Calculated properties

At the r2SCAN+U level, CuZnFe₄O₈ (F-43m, #216) shows an E_f of -1.53 eV per atom.